First-principles data

compound & case & functional & remark & band composition (share of the assigned motion) [%] \\
\hline
SiO$_{2}$(101) (α-cristobalite, 4.9 single silanols/nm²) & band of the bend of OH bonded to Si (mixed with the Si-O stretch of OH bonded to Si; motion of the slab's own bonds; the higher in wavenumber of 2 such; 2 modes per cell) at the reacting site before the step O-SiMe3* + HfCl4 → O-HfCl3* + SiMe3Cl (earlier: SiMe3(NMe2) binds at O-H and loses NMe2 as HNMe2), 1.6 nm² supercell & r²SCAN+rVV10 & - & 45 \\
amorphous InGaZnO$_{4}$ with 6.9 OH/nm² & band of the Ga-F stretch of F bonded to Ga and W (mixed with the Zn-O stretch of OH bonded to two Zn; one mode per cell) at the reacting site after the step O-H* + WF6 → O-WF5* + HF, 1.2 nm² supercell & r²SCAN+rVV10 & one small patch, and a learned potential made the glass; the product may have lower forms; less sure, as it couples to atoms that were held & 36 \\
hydroxylated monoclinic HfO2(-111), with 2.3 terminal OH and 2.3 bridging OH per nm² & band of the bend of OH bonded to two Hf (mixed with the Hf-O stretch of OH bonded to two Hf; the 4th highest in wavenumber of 4 such; one mode per cell) at the reacting site after the step (O)2HfCl2* + H2O → (O)2HfCl(OH)* + HCl (earlier: HfCl4 binds at O-H and loses Cl as HCl, then the grafted group loses Cl as HCl to another O-H), 1.3 nm² cell & r²SCAN+rVV10 & the product may have lower forms; less sure, as it couples to atoms that were held & 45 \\
dimerized Si(100)-(2×1) slab with one Si–NH$_{2}$ and one Si–H bond per dimer (all Si–NH$_{2}$ on the same side of the row) & band of the scissor of CH2 bonded to C and N (mixed with the antisymmetric deformation of CH3 bonded to C; 2 modes per cell) at the reacting site after the step N-H* + Hf(NEtMe)4 → N-Hf(NEtMe)3* + HNEtMe, 1.2 nm² supercell & r²SCAN+rVV10 & the product may have lower forms & 65 \\
bare molybdenum (110) substrate & band of the skeletal bend at Ru bonded to six C and three Mo (one mode per cell) at the reacting site after the step Ru(dmbd)(CO)3 → Ru(dmbd)(CO)2* + CO* (dmbd = 2,3-dimethylbutadiene), 1.1 nm² supercell & r²SCAN+rVV10 & the product may have lower forms & 17 \\
β-Si$_{3}$N$_{4}$(0001) functionalized with NH$_{2}$ at 6.0/nm² and NH at 6.0/nm² & band of the wag of BH2 bonded to B and N (the lower in wavenumber of 2 such; 2 modes per cell) at the reacting site after the step N-H* + B2H6 → N-B2H5* + H2, 1.5 nm² supercell & r²SCAN+rVV10 & the product may have lower forms & 52 \\
bare Rh(111) & band of the skeletal bend at Mo bonded to five F and three Rh (mixed with the Mo-F stretch of F bonded to Mo and Rh; the higher in wavenumber of 2 such; one mode per cell) at the reacting site after the step MoF6 → MoF5* + F*, 1.0 nm² cell & r²SCAN+rVV10 & the product may have lower forms & 29 \\
bare tungsten (110) substrate & band of the skeletal bend at N bonded to two C and two W (mixed with the rock of CH3 bonded to N; the highest in wavenumber of 3 such; one mode per cell) at the reacting site after the step SiMe3(NMe2) → SiMe3* + NMe2*, 1.1 nm² supercell & r²SCAN+rVV10 & the product may have lower forms & 53 \\
hydroxylated (0001) surface of α-Al$_{2}$O$_{3}$ at a bridging OH coverage of 15.3 nm⁻² & band of the Al-O stretch of OH bonded to two Al and Mo (mixed with the Al-O stretch of O bonded to two Al and Mo; one mode per cell) at the reacting site after the step O-H* + O-MoF5* → (O)2MoF4* + HF (earlier: MoF6 binds at O-H and loses F as HF), 1.4 nm² supercell & r²SCAN+rVV10 & the product may have lower forms; less sure, as it couples to atoms that were held & 26 \\